DFT (r2SCAN) predicts that Cs2MnBr6 (Fm-3m) has an E_form of -1.56 eV/atom.
MACE-MPA-0 (machine-learned potential) predicts that a free-standing 2D crystal of ScInTe3 (Cmc21) (1 layer) (remark: doubtful: it includes the strain energy of another functional's geometry) has an E_form of -0.77 eV/atom.
DFT (LDA) predicts that Ta2Ni4AlGe5 (I4/mmm) (remark: doubtful: it includes the strain energy of another functional's geometry) has an E_form of -0.16 eV/atom.
DFT (LDA) predicts that Na2Li2PtO4 (Cm) (remark: doubtful: it includes the strain energy of another functional's geometry) has an E_form of -1.52 eV/atom.
DFT-PBEsol predicts that Rh2Ga2Ge (P-3m1) has an E_form of -0.51 eV/atom.
PET-MAD-S 1.6 (machine-learned potential) predicts that ordered PbSe0.375Te0.625 (P2/m) has an E_form of -0.57 eV/atom.
DFT (r2SCAN) gives ordered CaAl0.5Ga1.5B2O7 (R3) an E_form of -2.70 eV/atom.
PBEsol+SOC predicts that Hf3Zr3RuS (P1) (remark: doubtful: it includes the strain energy of another functional's geometry) has an E_form of -0.45 eV/atom.
DFT-PBEsol predicts that FePt3Ga (C2/c) has an E_form of -0.36 eV/atom.
r2SCAN+SOC gives WRh3 (P63/mmc) (remark: doubtful: it includes the strain energy of another functional's geometry) an E_form of -0.27 eV/atom.
DFT (LDA) predicts that Mg2Au2Ag3 (C2/m) (remark: doubtful: it includes the strain energy of another functional's geometry) has an E_form of -0.31 eV/atom.
DFT (r2SCAN) gives La2Pd6B (R-3m) an E_form of -0.77 eV/atom.
PET-OMat-S (machine-learned potential) gives a free-standing 2D crystal of MoTe2 (molybdenum ditelluride) an E_form of -0.28 eV/atom.
hybrid DFT (HSE06) predicts that TiNiSi-type YPdAl (remark: doubtful: it includes the strain energy of another functional's geometry) has an E_form of -1.03 eV/atom.
hybrid DFT (HSE06) predicts that Sc3Au2Ga4 (C2/m) (remark: doubtful: it includes the strain energy of another functional's geometry) has an E_form of -0.75 eV/atom.
hybrid DFT (HSE06) predicts that Zr3RuFe2 (P4/mmm) (remark: doubtful: it includes the strain energy of another functional's geometry) has an E_form of -0.20 eV/atom.
mBEEF gives ZrNbSb (Pnma) (remark: doubtful: it includes the strain energy of another functional's geometry) an E_form of -0.64 eV/atom.
r2SCAN+D4+SOC predicts that La3Cu2Zn (P4/mmm) (remark: doubtful: it includes the strain energy of another functional's geometry) has an E_form of -0.16 eV/atom.
hybrid DFT (HSE06) gives Mg4PdAu2 (R-3m) (remark: doubtful: it includes the strain energy of another functional's geometry) an E_form of -0.63 eV/atom.
MACE-MPA-0 (machine-learned potential) predicts that Fe6Co2N (I4/mmm) has an E_form of -0.01 eV/atom.
PET-OMAD-S (machine-learned potential) predicts that TaV2Ga (P4/mmm) has an E_form of -0.15 eV/atom.
DFT-PBEsol gives Sn7SiC4Ge4 (Cm) an E_form of 0.50 eV/atom.
DFT (r2SCAN) predicts that Ti4C2O (C2/m) has an E_form of -1.44 eV/atom.
RPA@PBEsol gives Ta3VCr2Co2 (I4mm) (remark: doubtful: it includes the strain energy of another functional's geometry) an E_form of -0.08 eV/atom.